{"formula": "CrFe₄Ni", "sg": "F-43m, cubic", "xc": "r2SCAN+rVV10", "volume [Å³/atom]": 12.7}